Calculated properties

Crystal  Case  Theory  Remark  Segregation energy from a substitutional site in bulk Cu (negative if bound) (most stable site) [eV]
Hf at the Cu(111)/TaN(0001) coincidence interface with N-terminated WC-type TaN  one solute atom per 0.66 nm², matched at 4:3 surface cells, rotated by 30°, TaN strained by -0.6% and -0.6%  r2SCAN  not checked against measurements; an idealized interface, with no sites tried inside the TaN; may depend strongly on the coverage; the two sides sheared, so it depends on the coverage  -3.06